| Formula | Space group | System | Method | Remark | Result |
|---|---|---|---|---|---|
| amorphous In-Ga-O with In:Ga = 1:2 | - | O atom (neighbours Ga at 1.85 Å (which has 4 O), Ga at 1.90 Å (3 O), Ga at 1.93 Å (4 O); 2.2 Å from the defect) at an O vacancy (charge 0; the missing O was bonded to 4 Ga; nearest metals Ga at 1.8 Å, Ga at 2.1 Å, Ga at 2.3 Å, Ga at 2.3 Å and Ga at 3.2 Å), spectral broadening 1 eV, measured ZnO peak used as the energy calibration standard | LAK with a full core hole on r2SCAN geometries | such values missed their lab check; a learned potential made the glass | oxygen K-edge photoabsorption onset (defined by σ reaching 0.25 Mb) 532.68 eV; O K-edge XAS centroid (528–548 eV) 538.66 eV; O K-edge NEXAFS peak position (1st of 2) 534.6 eV; energy position of oxygen K-edge XANES peak 2 of 2 541.8 eV |
| beryllium and tin co-doped AlN, hexagonal BN-like polymorph with planarity enforced, 12.5% and 12.5% of cation sites respectively | - | fully relaxed, single Al₃₆Be₆Sn₆N₄₈ SQS | GGA-PBEsol | not checked against measurements | a-axis length 3.294 Å; c-axis lattice parameter 4.345 Å |
| gaseous Zr(OMe)3(OSiMe3) | - | name: trimethoxo(trimethylsiloxo)zirconium | binary-encounter-Bethe (BEB) theory on G0W0 levels//ωB97X-D3(BJ) | not checked against measurements | total electron-impact ionization cross section Q_ion(10 eV) 0.00132 Å²; total electron-impact ionization cross section Q_ion(12 eV) 1.17 Å²; total electron-impact ionization cross section Q_ion(15 eV) 4.33 Å²; total electron-impact ionization cross section Q_ion(20 eV) 12.0 Å²; total electron-impact ionization cross section Q_ion(30 eV) 22.8 Å²; total electron-impact ionization cross section Q_ion(50 eV) 31.9 Å² |
| reaction Ni(CH2CHCH2)(Cp)* → Ni(cyclo[CCHCHCHCH])(CH2CHCH2)* + H* on Al/Ni-terminated NiAl(110) precovered with 12.8 Al per nm² | - | slab area 0.94 × 10⁻¹⁴ cm² per cell | rev-vdW-DF2 | this method missed its lab check on clean surfaces' barriers; the surface itself rearranges; a lower path, on which other bonds change too, may exist | activation energy (Ea) relative to the adsorbed reactant state 2.17 eV; apparent activation barrier, referenced to the gas-phase reactant 0.21 eV |
| Ru(0001) (clean) | - | band of the umbrella of CH3 bonded to Pt (the higher in wavenumber of 2 such; one mode per cell) at the reacting site after the step Pt(MeCp)Me3 → C9H15Pt* + H* (Pt(MeCp)Me3 dissociates at a C-H bond of the ring's methyl), computational cell 1.0 nm² in area | rev-vdW-DF2 | not checked against measurements; the product may have lower forms | integrated IR absorption intensity per cell, polarised along the surface normal 25 km/mol |
| monoclinic hafnia | - | Sc substituting for Hf adjacent to Al substituting for Hf, charge -1, spin 1/2, about C1 symmetry, nucleus: Hf with 7 O at 2.03 to 2.28 Å, 3.68 Å from the atom with the most spin | DD-PBE0 on HSE06 geometries | this charge is never the stable one | atomic spin population (Voronoi partitioning) 0.001 electrons |
| cleavage of Si₃H₈* into SiH₃SiH₂SiH₂* and H* on CsCl-structured RuSi(110) with Ru/Si termination and 7.2 preadsorbed Cl per nm² | - | slab area 0.97 × 10⁻¹⁴ cm² per cell | RPBE//rev-vdW-DF2 | the barrier may be too high, as the path starts above the reactants' lowest state; the saddle has no imaginary mode on a rigid slab; the surface itself rearranges; the layer rearranges into a higher form than its reference, and a lower one may exist; any barrier to entering the layer is left out; the saddle is mainly another motion than the bond's breaking; the top lies below the separated reactants or products | apparent activation barrier, referenced to the gas-phase reactant 0.89 eV |
| bare CoSi2(111), ending in a Si-Co-Si trilayer | - | ordered monolayer of the amine C8H19N (R-NH2 → RNH2*, R = octyl) | optB88-vdW on rev-vdW-DF2 geometries | not checked against measurements; a small difference, which magnifies errors; at one density or more, not every molecule is bonded to the surface | ΔE_rxn per additional molecule for a coverage change from 3.28 to 4.10 nm⁻² (exothermic if negative) -1.4 eV; ΔE_rxn per additional molecule for a coverage change from 4.10 to 5.47 nm⁻² (exothermic if negative) 0.1 eV |
| A-type lanthana | - | O-site vacancy adjacent to Zr substituting for La, charge +3, on the O site with 4 La at 2.37 to 2.45 Å, atom: O with 1 Zr at 2.17 Å and 4 La at 2.65 to 2.83 Å, 2.2 Å from the defect | PBEsol ΔSCF on r2SCAN geometries | such values missed their lab check | O 1s BE shift referenced to the same crystallographic site in the pristine host 0.62 eV; O 1s XPS chemical shift vs. the mean of all oxygen sites in the defect-free crystal 0.36 eV |
| Ni(CO)₄ adsorbed on Ni-terminated δ-Ni₂Si(100) (axes b < a < c) precovered with 3.8 Cl per nm² | - | slab area 1.05 × 10⁻¹⁴ cm² per cell | rev-vdW-DF2 | the layer rearranges into a higher form than its reference, and a lower one may exist; it may split as it lands | nearest-neighbor distance from adsorbate Ni to surface Ni 2.50 Å; d_min(C–Ni), adsorbate C to surface Ni 1.82 Å; largest Ni-C bond length inside the adsorbate 2.09 Å; largest C-O bond length inside the adsorbate 1.17 Å |
| 4H-silicon carbide | - | P substituting for Si adjacent to Mg substituting for Si, 4H polytype, charge -1, on the Si site with 4 C at 1.88 to 1.89 Å, atom: Mg with 4 C at 2.07 to 2.11 Å, part of the defect | r²SCAN | - | ground-state partial charge on magnesium from Bader analysis 1.56 e |
| α-cristobalite SiO2(101) with 4.9 single silanols per nm² | - | reaction In-O-H* + Zr(NMe2)4 → In-O-Zr(NMe2)3* + HNMe2 (next cycle's ligand exchange; following O-H* + InMe3 → O-InMe2* + CH4 and then O-InMe2* + H2O → O-InMe(OH)* + CH4 and then O-InMe(OH)* + H2O → O-In(OH)2* + CH4; the grafted In is bonded to one O and one OH of the surface), 1.63 nm² cell | rev-vdW-DF2//r2SCAN+rVV10 | r2SCAN+rVV10 missed its lab check on barriers; a barrierless path may exist; a lower path may exist; the starting surface has a lower form | forward barrier from the adsorbed state 0.41 eV; TS energy relative to isolated reactants -1.66 eV; reverse energy barrier from the product state before desorption 1.06 eV; effective barrier with desorption included (largest climb from any state to a later one along the reaction path) 1.35 eV |
| clean TiC(100) | - | ordered monolayer of the thiol C6H6S (R-SH → RS* + ½ H2, R = phenyl), 3.06 × 10¹⁴ molecules/cm², 2 per cell | rev-vdW-DF2 | this kind of calculation missed its lab check; such tilts were far too large | average angle between the molecular tails and the surface normal 52.5 ° |
| hydroxyl-terminated bixbyite In₂O₃(111) with 3.4 bridging OH groups per square nanometer | - | Hf atom (in C8H25HfN4; bonded to 4 N, and to 2 O of the surface) of reacted Hf(NMe2)4 (turned into C8H25HfN4 (with H from the slab, on In and O)), adsorbed at a surface density of 0.56 × 10¹⁴ per cm² | r2SCAN ΔSCF on r2SCAN+rVV10 geometries | not checked against measurements; other products may be lower; less sure for a transition metal in a compound | XPS chemical shift of Hf 4f7/2 with respect to Hf bonded to 4 N in TDMAHf vapor -0.16 eV; ΔEIS(Hf 4f7/2) relative to Hf bonded to 4 N in gaseous Hf(NMe2)4 0.78 eV; ΔBE_FS of Hf 4f7/2 relative to Hf bonded to 4 N in gaseous Hf(NMe2)4 -0.94 eV |
| hydroxylated monoclinic ZrO2(-111), with 4.5 bridging OH per nm² | - | intact adsorbed SiH2(NEt2)2, coverage 0.75 per nm² | r2SCAN on r2SCAN+rVV10 geometries | a bond of the surface opens | adsorption-induced vacuum level shift ΔE_vac (relative to the surface without adsorbate) -0.26 eV |
| amorphous oxide with a metal composition of In:Ga:Zn = 2:1:2 | - | Zn atom (neighbours O at 1.90, 1.97 and 1.99 Å; H at 1.84 Å; nearest metal In at 2.97 Å; 1.84 Å from the defect) at an O vacancy holding two H (charge +2; as one H on metal and a hydroxyl; the missing O was bonded to 3 In and 1 Zn; nearest metals Zn at 1.9 Å, In at 2.1 Å, In at 2.2 Å, Ga at 3.7 Å and In at 3.8 Å) | r²SCAN | such values missed their lab check; a learned potential made the glass | ⁶⁷Zn quadrupolar coupling constant C_Q -23.2 MHz; quadrupole asymmetry parameter η 0.86 |
| [In(C₂H₃N₃)₂(H₂O)₄]³⁺(aq) ⇌ [In(C₂H₃N₃)₂(OH)(H₂O)₃]²⁺(aq) + H⁺(aq) | - | ligand, in any protonation state: 1,2,4-triazole | r2SCAN-D4/SMD//B3LYP-D4 with 12 explicit outer waters | the same calculation in ωB97M-V/SMD missed its lab check; the method's mean absolute error on like measurements is 2.6 log units | acid ionization constant (pK_a) at 25 °C 2.4 |
| calcium- and silicon-codoped wurtzite GaN, with 16.7% and 16.7% of cation sites occupied, respectively | - | (0001) film, εxx = εyy = 0%, single SQS cell (Ga₃₂Ca₈Si₈N₄₈), single ferroelectric domain | r2SCAN+rVV10 | - | e33 (clamped-ion) -0.74 C/m2; e33 − e33^(0), with e33^(0) the clamped-ion term 1.48 C/m2; clamped-ion elastic constant C33 412 GPa |
| rhodium silicide (RhSi) | #62 | K substituting for Rh, chemical potentials bounded by the elemental phases or spontaneous vacancy formation, competing compounds not considered | optB86b-vdW on r2SCAN geometries | not checked against measurements | defect formation energy of dissolved K, Rh-rich chemical potentials, bulk K reference 5.64 eV; defect formation energy of dissolved K, Si-rich chemical potentials, bulk K reference 4.07 eV |
| amorphous In-Zn-O with In:Zn = 5:1 | - | O atom (bonded to 4 In; 3.49 Å from the defect) at an O vacancy (charge 0; the missing O was bonded to 1 In and 2 Zn; nearest metals Zn at 1.6 Å, Zn at 1.6 Å, In at 1.8 Å, In at 3.1 Å and In at 3.6 Å) | HSE06 on r2SCAN geometries | such values missed their lab check; a learned potential made the glass | ¹⁷O quadrupolar coupling constant C_Q 3.11 MHz |
| zinc blende gallium(III) phosphide | - | Hf substituting for Ga, total magnetic moment 0 μB for q = +1 and 1 μB for q = 0 | DD-r2SCAN | - | trap level Et − Ev (+1/0) 1.55 eV; donor ionization energy (+1/0) 0.80 eV |
| alpha-aluminum oxide | - | Mg substituting for Al adjacent to Ge substituting for Al, charge 0, atom: Mg with 6 O at 1.93 to 2.13 Å, part of the defect | HSE06 ΔSCF on r2SCAN geometries | such values missed their lab check, which had only other elements; the frozen core may make Mg's shifts 10 to 20% too large | Mg 2p binding energy minus that of magnesium substituting for aluminum in charge state -1 0.59 eV |
| one gallium atom incorporated on the silicon sublattice of Ti₅Si₃ at 5.1 Å below the Si/Ti-terminated (0001) face | - | - | RPBE on rescaled rev-vdW-DF2 geometries | the same calculation in rev-vdW-DF2 missed its lab check on pure metals | Ga-on-Si defect formation energy E_f (chemical potentials: gas-phase GaH₃ − 3/2 H₂ for Ga, elemental solid for Si) -0.28 eV |
| an extra Rh atom in amorphous LaAlO3 | - | charge 0, mean over cells | r2SCAN+rVV10 on r2SCAN geometries | not checked against measurements; a learned potential made the glass | activation barrier for moving 10 Å from the ground-state site 1.74 eV |